Relaxed structures from a DFT study of a Ge vacancy near the interface of pseudomorphic Ge on Si(001)

They can include metastable forms and reference structures, such as a clean host or a free molecule. Learned potentials proposed many of the starting structures, and made any amorphous part.

A periodic cell (Ge119Si120, charge -2), relaxed in r2SCAN:
239
Lattice="12.174 0 0 0 12.174 0 0 0 33.8162" pbc="T T T"
Ge 7.908 0.609 0.719
Ge 11.555 1.828 0.708
Ge 3.035 3.046 0.72
Ge 6.689 4.267 0.718
Ge 10.341 5.479 0.725
Ge 1.815 6.694 0.723
Ge 5.471 7.914 0.724
Ge 9.123 9.133 0.722
Ge 0.599 10.347 0.722
Ge 4.25 11.559 0.713
Ge 12.149 0.004 2.175
Ge 3.636 1.209 2.171
Ge 7.302 2.44 2.176
Ge 10.951 3.646 2.182
Ge 2.416 4.866 2.191
Ge 6.074 6.086 2.19
Ge 9.729 7.307 2.187
Ge 1.203 8.519 2.188
Ge 4.858 9.74 2.188
Ge 8.513 10.958 2.188
Ge 1.797 0.622 3.623
Ge 5.47 1.816 3.612
Ge 9.132 3.031 3.641
Ge 4.24 5.483 3.644
Ge 7.904 6.692 3.643
Ge 3.028 9.132 3.643
Ge 6.686 10.346 3.644
Ge 0.59 4.256 3.656
Ge 11.551 7.915 3.651
Ge 10.336 11.565 3.65
Ge 6.089 0.014 5.091
Ge 9.726 1.21 5.122
Ge 1.194 2.425 5.117
Ge 4.841 3.627 5.069
Ge 8.53 4.86 5.091
Ge 12.146 6.085 5.114
Ge 3.628 7.308 5.112
Ge 7.291 8.516 5.104
Ge 10.945 9.741 5.115
Ge 2.393 10.973 5.075
Ge 6.69 4.2 6.493
Ge 4.22 11.619 6.495
Ge 7.907 0.577 6.589
Ge 11.551 1.806 6.595
Ge 3.029 3.049 6.56
Ge 10.324 5.485 6.592
Ge 1.79 6.713 6.575
Ge 5.462 7.911 6.563
Ge 9.115 9.119 6.571
Ge 0.598 10.359 6.573
Ge 6.091 6.008 7.934
Ge 4.804 9.803 7.932
Ge 3.631 1.227 8.028
Ge 7.304 2.427 8.02
Ge 10.959 3.655 8.04
Ge 2.423 4.88 8.014
Ge 1.152 8.527 8.049
Ge 9.739 7.322 8.065
Ge 8.522 10.925 8.063
Ge 12.12 12.142 8.072
Ge 4.277 5.496 9.436
Ge 7.853 6.668 9.445
Ge 3.034 9.139 9.432
Ge 6.607 10.331 9.438
Ge 1.807 0.595 9.494
Ge 5.473 1.831 9.485
Ge 9.131 3.037 9.493
Ge 0.62 4.285 9.499
Ge 11.504 8.032 9.58
Ge 10.346 11.421 9.587
Ge 6.571 8.281 10.72
Ge 4.075 7.461 10.843
Ge 9.723 1.175 10.926
Ge 4.918 3.697 10.932
Ge 8.596 4.903 10.936
Ge 0.154 6.186 10.926
Ge 2.363 10.91 10.947
Ge 6.038 12.154 10.934
Ge 1.227 2.442 10.952
Ge 10.472 9.566 11.221
Ge 2.105 6.809 12.34
Ge 0.436 10.278 12.306
Ge 7.888 0.56 12.396
Ge 11.548 1.826 12.395
Ge 3.09 3.045 12.392
Ge 6.744 4.359 12.419
Ge 10.44 5.588 12.393
Ge 4.24 11.463 12.413
Ge 7.258 8.518 13.006
Ge 3.66 1.175 13.836
Ge 7.313 2.45 13.833
Ge 10.985 3.703 13.829
Ge 2.535 4.926 13.822
Ge 9.574 7.424 13.758
Ge 1.262 8.559 13.812
Ge 5.064 9.649 13.85
Ge 8.355 10.786 13.8
Ge 12.147 12.124 13.816
Ge 6.274 6.277 13.879
Ge 11.521 7.931 15.2
Ge 10.275 11.464 15.213
Ge 1.804 0.598 15.279
Ge 5.482 1.839 15.303
Ge 9.156 3.048 15.294
Ge 0.665 4.301 15.266
Ge 4.37 5.579 15.264
Ge 3.125 9.135 15.26
Ge 8.054 6.58 15.473
Ge 6.642 10.495 15.481
Ge 9.739 1.165 16.699
Ge 1.235 2.45 16.735
Ge 4.898 3.704 16.73
Ge 12.162 6.118 16.713
Ge 10.975 9.726 16.742
Ge 2.472 10.959 16.737
Ge 3.665 7.328 16.775
Ge 7.328 8.529 16.773
Ge 6.062 0.115 16.909
Ge 8.579 4.771 16.904
Si 11.568 1.814 18.123
Si 3.063 3.069 18.142
Si 1.817 6.709 18.144
Si 0.633 10.351 18.14
Si 7.953 0.651 18.211
Si 6.692 4.234 18.216
Si 10.414 5.462 18.21
Si 5.5 7.927 18.176
Si 9.152 9.132 18.171
Si 4.228 11.598 18.22
Si 0.016 0.004 19.502
Si 3.637 1.254 19.547
Si 10.996 3.626 19.537
Si 2.437 4.883 19.509
Si 6.094 6.094 19.534
Si 9.761 7.306 19.53
Si 1.226 8.531 19.513
Si 4.877 9.75 19.534
Si 8.544 10.962 19.529
Si 7.321 2.441 19.585
Si 1.817 0.629 20.897
Si 5.479 1.82 20.91
Si 9.157 3.065 20.91
Si 0.636 4.249 20.897
Si 4.263 5.483 20.884
Si 7.929 6.699 20.889
Si 11.581 7.921 20.889
Si 3.048 9.135 20.886
Si 6.709 10.358 20.888
Si 10.368 11.577 20.884
Si 0.012 6.087 22.243
Si 3.655 7.308 22.249
Si 7.314 8.528 22.245
Si 10.969 9.749 22.248
Si 2.438 10.965 22.243
Si 9.753 1.224 22.254
Si 1.225 2.439 22.275
Si 4.873 3.659 22.253
Si 8.538 4.886 22.263
Si 6.09 12.17 22.262
Si 7.922 0.615 23.611
Si 11.568 1.835 23.625
Si 3.056 3.044 23.623
Si 6.703 4.268 23.61
Si 10.363 5.492 23.617
Si 1.832 6.696 23.611
Si 5.485 7.917 23.605
Si 9.139 9.139 23.607
Si 0.617 10.356 23.611
Si 4.261 11.563 23.614
Si 0.005 0.004 24.977
Si 3.66 1.216 24.978
Si 7.309 2.44 24.972
Si 10.958 3.662 24.98
Si 2.439 4.873 24.976
Si 6.091 6.092 24.971
Si 9.747 7.316 24.974
Si 1.222 8.525 24.97
Si 4.871 9.737 24.973
Si 8.527 10.961 24.971
Si 1.83 0.612 26.337
Si 5.485 1.828 26.335
Si 9.131 3.051 26.336
Si 0.612 4.265 26.336
Si 4.265 5.483 26.333
Si 7.917 6.702 26.33
Si 11.57 7.921 26.335
Si 3.046 9.13 26.333
Si 6.698 10.351 26.33
Si 10.351 11.569 26.334
Si 6.09 0.001 27.695
Si 9.739 1.222 27.693
Si 1.218 2.438 27.696
Si 4.87 3.655 27.693
Si 8.52 4.876 27.695
Si 0 6.092 27.694
Si 3.652 7.306 27.696
Si 7.305 8.525 27.692
Si 10.958 9.744 27.696
Si 2.436 10.957 27.694
Si 7.913 0.611 29.055
Si 11.564 1.829 29.054
Si 3.044 3.046 29.055
Si 6.693 4.266 29.054
Si 10.347 5.483 29.054
Si 1.825 6.697 29.055
Si 5.478 7.916 29.054
Si 9.13 9.134 29.053
Si 0.61 10.35 29.056
Si 4.262 11.566 29.054
Si 12.171 0.002 30.414
Si 3.65 1.218 30.414
Si 7.299 2.438 30.413
Si 10.952 3.655 30.414
Si 2.432 4.872 30.416
Si 6.083 6.09 30.417
Si 9.735 7.308 30.415
Si 1.213 8.521 30.415
Si 4.866 9.74 30.416
Si 8.519 10.958 30.415
Si 1.823 0.609 31.775
Si 5.474 1.828 31.777
Si 9.123 3.048 31.774
Si 0.604 4.262 31.775
Si 4.256 5.481 31.778
Si 7.91 6.7 31.777
Si 11.56 7.914 31.777
Si 3.038 9.128 31.776
Si 6.692 10.35 31.777
Si 10.345 11.566 31.774
Si 6.08 0.001 33.132
Si 9.729 1.219 33.125
Si 1.212 2.436 33.129
Si 4.862 3.654 33.133
Si 8.517 4.874 33.133
Si 12.165 6.086 33.133
Si 3.645 7.304 33.137
Si 7.297 8.524 33.135
Si 10.949 9.74 33.132
Si 2.424 10.953 33.129

A periodic cell (Ge119Si120), relaxed in r2SCAN:
239
Lattice="12.174 0 0 0 12.174 0 0 0 33.8162" pbc="T T T"
Ge 7.913 0.608 0.716
Ge 11.565 1.827 0.708
Ge 3.042 3.045 0.716
Ge 6.697 4.263 0.717
Ge 10.348 5.479 0.718
Ge 1.826 6.694 0.717
Ge 5.478 7.914 0.722
Ge 9.129 9.133 0.717
Ge 0.607 10.348 0.718
Ge 4.258 11.564 0.717
Ge 12.171 0.006 2.175
Ge 3.647 1.217 2.177
Ge 7.308 2.436 2.177
Ge 10.958 3.647 2.175
Ge 2.431 4.868 2.183
Ge 6.086 6.085 2.184
Ge 9.736 7.306 2.179
Ge 1.219 8.522 2.179
Ge 4.869 9.742 2.184
Ge 8.524 10.959 2.183
Ge 1.815 0.621 3.636
Ge 5.477 1.827 3.624
Ge 9.14 3.033 3.636
Ge 0.604 4.256 3.64
Ge 4.256 5.481 3.64
Ge 7.914 6.692 3.64
Ge 11.565 7.914 3.632
Ge 3.041 9.135 3.64
Ge 6.699 10.347 3.64
Ge 10.351 11.572 3.64
Ge 6.093 0.011 5.088
Ge 9.744 1.215 5.114
Ge 1.212 2.439 5.115
Ge 4.862 3.643 5.088
Ge 8.53 4.856 5.09
Ge 12.158 6.084 5.091
Ge 3.653 7.31 5.1
Ge 7.302 8.518 5.099
Ge 10.972 9.744 5.091
Ge 2.425 10.971 5.09
Ge 6.702 4.228 6.531
Ge 1.811 6.698 6.544
Ge 9.144 9.13 6.544
Ge 4.253 11.6 6.531
Ge 7.91 0.601 6.566
Ge 11.564 1.827 6.588
Ge 3.045 3.054 6.567
Ge 10.34 5.475 6.567
Ge 5.478 7.914 6.566
Ge 0.615 10.353 6.567
Ge 3.65 1.229 8.031
Ge 7.305 2.426 8.031
Ge 10.959 3.666 8.047
Ge 2.442 4.894 8.016
Ge 6.107 6.047 7.979
Ge 9.736 7.315 8.019
Ge 1.22 8.513 8.019
Ge 4.848 9.781 7.979
Ge 8.514 10.934 8.015
Ge 12.17 12.162 8.047
Ge 1.839 0.578 9.503
Ge 5.477 1.827 9.505
Ge 9.116 3.076 9.504
Ge 0.64 4.268 9.495
Ge 4.279 5.525 9.469
Ge 7.878 6.752 9.468
Ge 11.565 7.914 9.489
Ge 3.078 9.076 9.469
Ge 6.676 10.304 9.468
Ge 10.315 11.56 9.495
Ge 9.712 1.232 10.947
Ge 1.243 2.422 10.947
Ge 4.905 3.703 10.939
Ge 8.548 4.955 10.939
Ge 0.155 6.139 10.95
Ge 10.8 9.688 10.95
Ge 2.407 10.873 10.938
Ge 6.05 12.126 10.939
Ge 4.122 7.447 10.964
Ge 6.835 8.382 10.961
Ge 7.844 0.695 12.398
Ge 11.565 1.827 12.395
Ge 3.111 2.958 12.398
Ge 6.644 4.558 12.422
Ge 10.425 5.548 12.391
Ge 2.108 6.737 12.36
Ge 8.847 9.09 12.36
Ge 0.53 10.28 12.391
Ge 4.311 11.269 12.422
Ge 3.707 1.05 13.834
Ge 7.248 2.603 13.834
Ge 10.967 3.68 13.838
Ge 2.511 4.837 13.845
Ge 5.932 6.563 13.838
Ge 9.689 7.346 13.846
Ge 1.265 8.48 13.846
Ge 5.023 9.262 13.835
Ge 8.444 10.99 13.845
Ge 12.162 12.147 13.837
Ge 1.834 0.576 15.289
Ge 5.478 1.826 15.292
Ge 9.121 3.077 15.289
Ge 0.635 4.273 15.283
Ge 4.301 5.512 15.321
Ge 7.867 6.723 15.318
Ge 11.564 7.913 15.279
Ge 3.088 9.103 15.317
Ge 6.654 10.314 15.32
Ge 10.32 11.554 15.283
Ge 9.725 1.223 16.74
Ge 1.23 2.429 16.74
Ge 4.877 3.653 16.767
Ge 8.498 4.882 16.768
Ge 12.163 6.086 16.756
Ge 3.612 7.284 16.816
Ge 7.343 8.543 16.816
Ge 10.965 9.74 16.756
Ge 2.457 10.945 16.767
Ge 6.077 12.173 16.766
Si 11.565 1.826 18.141
Si 7.916 0.602 18.163
Si 3.039 3.05 18.163
Si 6.694 4.252 18.182
Si 10.337 5.482 18.163
Si 1.792 6.688 18.201
Si 5.477 7.913 18.175
Si 9.163 9.138 18.201
Si 0.618 10.344 18.163
Si 4.261 11.574 18.182
Si 0.002 0.005 19.511
Si 3.649 1.228 19.529
Si 7.306 2.424 19.528
Si 10.953 3.647 19.511
Si 2.421 4.861 19.537
Si 6.084 6.087 19.531
Si 9.751 7.301 19.541
Si 1.204 8.525 19.541
Si 4.871 9.74 19.531
Si 8.534 10.965 19.537
Si 1.821 0.614 20.885
Si 5.478 1.826 20.89
Si 9.134 3.038 20.884
Si 0.597 4.252 20.892
Si 4.255 5.476 20.888
Si 7.913 6.693 20.89
Si 11.564 7.913 20.908
Si 3.041 9.133 20.89
Si 6.7 10.35 20.888
Si 10.358 11.574 20.892
Si 6.086 0 22.25
Si 4.869 3.653 22.25
Si 8.524 4.866 22.247
Si 3.65 7.304 22.248
Si 7.306 8.522 22.249
Si 2.431 10.96 22.247
Si 9.744 1.221 22.254
Si 1.211 2.432 22.254
Si 0.001 6.082 22.256
Si 10.954 9.744 22.256
Si 7.913 0.61 23.609
Si 11.565 1.826 23.619
Si 3.042 3.043 23.609
Si 6.697 4.26 23.608
Si 10.347 5.476 23.613
Si 1.827 6.693 23.613
Si 5.478 7.913 23.607
Si 9.128 9.133 23.613
Si 0.608 10.35 23.613
Si 4.258 11.566 23.608
Si -0.001 -0.001 24.976
Si 3.651 1.217 24.971
Si 7.304 2.435 24.971
Si 10.956 3.653 24.976
Si 2.436 4.868 24.973
Si 6.088 6.087 24.968
Si 9.738 7.305 24.971
Si 1.217 8.521 24.971
Si 4.868 9.739 24.968
Si 8.519 10.958 24.973
Si 1.826 0.609 26.333
Si 5.478 1.826 26.331
Si 9.129 3.043 26.333
Si 0.61 4.262 26.333
Si 4.263 5.478 26.331
Si 7.912 6.696 26.331
Si 11.565 7.913 26.331
Si 3.043 9.13 26.331
Si 6.693 10.348 26.331
Si 10.346 11.565 26.333
Si 6.085 0 27.692
Si 9.738 1.217 27.693
Si 1.218 2.435 27.693
Si 4.87 3.652 27.692
Si 8.521 4.87 27.692
Si 0 6.088 27.693
Si 3.652 7.304 27.691
Si 7.303 8.522 27.691
Si 10.955 9.738 27.693
Si 2.435 10.956 27.692
Si 7.911 0.608 29.052
Si 11.565 1.826 29.052
Si 3.044 3.044 29.053
Si 6.695 4.262 29.052
Si 10.347 5.479 29.052
Si 1.827 6.696 29.052
Si 5.478 7.913 29.052
Si 9.129 9.13 29.052
Si 0.608 10.347 29.052
Si 4.26 11.565 29.053
Si -0.001 0 30.412
Si 3.652 1.217 30.413
Si 7.303 2.435 30.412
Si 10.956 3.653 30.412
Si 2.436 4.871 30.413
Si 6.087 6.088 30.413
Si 9.738 7.305 30.413
Si 1.217 8.521 30.413
Si 4.868 9.739 30.413
Si 8.52 10.956 30.413
Si 1.826 0.608 31.773
Si 5.478 1.826 31.774
Si 9.129 3.045 31.773
Si 0.608 4.262 31.772
Si 4.261 5.479 31.775
Si 7.913 6.698 31.775
Si 11.565 7.913 31.774
Si 3.042 9.129 31.775
Si 6.694 10.348 31.775
Si 10.347 11.565 31.772
Si 6.085 0 33.131
Si 9.737 1.217 33.126
Si 1.218 2.436 33.126
Si 4.87 3.652 33.13
Si 8.522 4.871 33.129
Si -0.001 6.087 33.13
Si 3.653 7.304 33.132
Si 7.302 8.523 33.132
Si 10.956 9.74 33.13
Si 2.433 10.956 33.129

A periodic cell (Ge119Si120), relaxed in HSE06:
239
Lattice="12.174 0 0 0 12.174 0 0 0 33.8162" pbc="T T T"
Ge 7.913 0.608 0.7
Ge 11.564 1.827 0.691
Ge 3.041 3.046 0.7
Ge 6.697 4.263 0.7
Ge 10.348 5.478 0.703
Ge 1.825 6.694 0.702
Ge 5.477 7.914 0.706
Ge 9.129 9.133 0.702
Ge 0.607 10.349 0.703
Ge 4.257 11.564 0.7
Ge 12.17 0.007 2.162
Ge 3.645 1.217 2.163
Ge 7.309 2.437 2.163
Ge 10.959 3.646 2.162
Ge 2.43 4.868 2.171
Ge 6.086 6.085 2.17
Ge 9.735 7.306 2.166
Ge 1.219 8.522 2.166
Ge 4.869 9.742 2.17
Ge 8.525 10.959 2.171
Ge 1.813 0.623 3.626
Ge 5.477 1.827 3.611
Ge 9.141 3.03 3.626
Ge 0.603 4.255 3.631
Ge 4.256 5.481 3.629
Ge 7.914 6.691 3.629
Ge 11.564 7.914 3.622
Ge 3.04 9.136 3.629
Ge 6.699 10.347 3.629
Ge 10.351 11.572 3.631
Ge 6.094 0.013 5.078
Ge 9.744 1.214 5.11
Ge 1.21 2.44 5.111
Ge 4.861 3.641 5.078
Ge 8.531 4.854 5.08
Ge 12.155 6.083 5.085
Ge 3.652 7.311 5.091
Ge 7.302 8.517 5.091
Ge 10.974 9.744 5.084
Ge 2.424 10.973 5.08
Ge 6.703 4.221 6.521
Ge 1.809 6.698 6.537
Ge 9.145 9.129 6.537
Ge 4.252 11.607 6.521
Ge 7.909 0.599 6.564
Ge 11.564 1.827 6.589
Ge 3.045 3.055 6.564
Ge 10.338 5.473 6.564
Ge 5.477 7.914 6.558
Ge 0.617 10.354 6.564
Ge 3.649 1.23 8.031
Ge 7.305 2.424 8.031
Ge 10.959 3.668 8.05
Ge 2.441 4.897 8.013
Ge 6.109 6.042 7.966
Ge 9.737 7.316 8.016
Ge 1.218 8.511 8.016
Ge 4.845 9.786 7.966
Ge 8.514 10.93 8.012
Ge 12.169 12.16 8.05
Ge 1.841 0.575 9.508
Ge 5.477 1.827 9.51
Ge 9.114 3.078 9.508
Ge 0.643 4.268 9.499
Ge 4.286 5.519 9.461
Ge 7.876 6.745 9.46
Ge 11.564 7.914 9.492
Ge 3.079 9.083 9.46
Ge 6.669 10.309 9.461
Ge 10.311 11.559 9.498
Ge 4.906 3.705 10.945
Ge 8.557 4.963 10.945
Ge 4.143 7.454 10.943
Ge 6.811 8.373 10.943
Ge 2.398 10.865 10.945
Ge 6.048 12.122 10.944
Ge 9.709 1.233 10.953
Ge 1.246 2.42 10.953
Ge 0.176 6.146 10.955
Ge 10.779 9.681 10.954
Ge 7.836 0.708 12.406
Ge 11.564 1.827 12.402
Ge 3.119 2.945 12.406
Ge 6.641 4.587 12.426
Ge 10.439 5.554 12.397
Ge 2.138 6.742 12.37
Ge 8.816 9.085 12.37
Ge 0.516 10.273 12.396
Ge 4.314 11.24 12.426
Ge 3.714 1.03 13.843
Ge 7.241 2.623 13.843
Ge 10.969 3.682 13.847
Ge 12.16 12.145 13.847
Ge 2.52 4.829 13.853
Ge 5.927 6.586 13.868
Ge 9.687 7.348 13.855
Ge 1.268 8.479 13.854
Ge 5.028 9.241 13.868
Ge 8.435 10.998 13.853
Ge 1.834 0.573 15.301
Ge 5.478 1.826 15.305
Ge 9.121 3.08 15.301
Ge 0.638 4.275 15.294
Ge 4.296 5.514 15.342
Ge 7.873 6.729 15.339
Ge 11.564 7.914 15.29
Ge 3.082 9.097 15.339
Ge 6.659 10.313 15.341
Ge 10.317 11.552 15.293
Ge 6.077 0.001 16.784
Ge 9.724 1.224 16.752
Ge 1.231 2.429 16.752
Ge 4.879 3.652 16.784
Ge 8.496 4.881 16.785
Ge 12.162 6.086 16.77
Ge 3.609 7.282 16.842
Ge 7.346 8.545 16.842
Ge 10.967 9.741 16.771
Ge 2.46 10.946 16.785
Si 7.917 0.601 18.18
Si 11.565 1.827 18.154
Si 3.038 3.052 18.18
Si 6.693 4.25 18.202
Si 10.336 5.483 18.18
Si 1.786 6.687 18.223
Si 5.477 7.913 18.195
Si 9.169 9.14 18.223
Si 0.619 10.344 18.18
Si 4.262 11.577 18.202
Si 0.003 0.006 19.524
Si 3.649 1.23 19.544
Si 7.306 2.423 19.544
Si 10.953 3.647 19.524
Si 6.083 6.086 19.547
Si 4.872 9.741 19.547
Si 2.419 4.86 19.553
Si 9.752 7.3 19.557
Si 1.203 8.527 19.557
Si 8.536 10.967 19.553
Si 1.821 0.615 20.896
Si 5.478 1.827 20.902
Si 9.134 3.038 20.896
Si 0.595 4.252 20.904
Si 4.254 5.476 20.901
Si 7.914 6.693 20.902
Si 11.565 7.914 20.922
Si 3.042 9.134 20.902
Si 6.701 10.351 20.901
Si 10.36 11.576 20.904
Si 6.086 0 22.259
Si 9.745 1.221 22.263
Si 1.21 2.432 22.263
Si 4.869 3.653 22.259
Si 8.525 4.866 22.255
Si 0.001 6.082 22.265
Si 3.649 7.305 22.257
Si 7.306 8.522 22.257
Si 10.954 9.745 22.265
Si 2.431 10.961 22.255
Si 7.914 0.61 23.614
Si 11.565 1.827 23.625
Si 3.041 3.043 23.614
Si 6.697 4.261 23.614
Si 10.347 5.477 23.618
Si 1.828 6.693 23.618
Si 5.478 7.914 23.613
Si 9.128 9.134 23.619
Si 0.609 10.351 23.618
Si 4.258 11.566 23.614
Si -0.001 -0.001 24.979
Si 3.651 1.218 24.973
Si 7.304 2.436 24.973
Si 10.956 3.654 24.979
Si 2.436 4.868 24.975
Si 6.088 6.088 24.971
Si 9.738 7.306 24.973
Si 1.217 8.522 24.973
Si 4.867 9.739 24.971
Si 8.519 10.959 24.975
Si 1.826 0.609 26.332
Si 5.477 1.827 26.329
Si 9.129 3.044 26.332
Si 0.609 4.262 26.332
Si 4.263 5.478 26.33
Si 7.912 6.697 26.329
Si 11.565 7.914 26.33
Si 3.043 9.13 26.329
Si 6.692 10.349 26.33
Si 10.345 11.565 26.332
Si 6.085 0.001 27.687
Si 9.738 1.218 27.689
Si 1.217 2.436 27.689
Si 4.87 3.653 27.688
Si 8.52 4.871 27.688
Si 0 6.088 27.688
Si 3.652 7.305 27.687
Si 7.302 8.523 27.687
Si 10.955 9.739 27.688
Si 2.434 10.956 27.688
Si 7.911 0.609 29.045
Si 11.564 1.827 29.045
Si 3.044 3.044 29.045
Si 6.695 4.262 29.045
Si 10.347 5.48 29.044
Si 1.826 6.697 29.044
Si 5.477 7.914 29.045
Si 9.128 9.131 29.044
Si 0.608 10.348 29.044
Si 4.26 11.565 29.045
Si -0.001 0 30.401
Si 3.652 1.218 30.402
Si 7.303 2.436 30.402
Si 10.956 3.653 30.401
Si 2.435 4.871 30.402
Si 6.087 6.088 30.403
Si 9.738 7.306 30.402
Si 1.217 8.521 30.402
Si 4.868 9.739 30.403
Si 8.519 10.956 30.402
Si 1.826 0.608 31.758
Si 5.477 1.827 31.761
Si 9.129 3.045 31.758
Si 0.608 4.263 31.758
Si 4.261 5.479 31.761
Si 7.913 6.698 31.761
Si 11.564 7.914 31.76
Si 3.042 9.129 31.761
Si 6.693 10.348 31.761
Si 10.347 11.565 31.758
Si 6.085 0 33.114
Si 9.736 1.217 33.108
Si 1.218 2.436 33.108
Si 4.87 3.653 33.114
Si 8.522 4.872 33.112
Si -0.001 6.087 33.113
Si 3.652 7.304 33.115
Si 7.302 8.524 33.115
Si 10.955 9.74 33.113
Si 2.432 10.956 33.112
